Computed values

formula; case; functional; remark; log10 of the ZPE-corrected reverse rate constant in s⁻¹ at 125 °C; log10 of the ZPE-corrected reverse rate constant in s⁻¹ at 400 °C
regular Si-O bond near the interface of SiO2 on Si(001); 0.7 Å into the amorphous SiO2 from interface 1, total charge 0, reaction: among the atoms of Si-O + H2O, a step that breaks O-H and forms Si-O and O-H; HSE06 + transition-state theory with a kT/h prefactor; "one path at one site in one model; a more direct path may be much lower; not checked against measurements"; 10.1; 11.5
regular O site near the interface between amorphous In₂O₃ and amorphous HfO₂ on top of it; 1.3 Å into the amorphous In2O3 from interface 1, total charge +1, reaction: O-H → H on another O, sought towards the channel's middle; r2SCAN + transition-state theory with a kT/h prefactor; "one path at one site in one model; not checked against measurements"; 7.4; 9.9